DFT results

crystal & space group & method & energy of mixing from Cs3BO3 and Cs3BS3 in the P63/m structure [meV/atom] \\
\hline
B2Cs6O5S & Pm, #6 & r2SCAN+D3(BJ) & 3.267 \\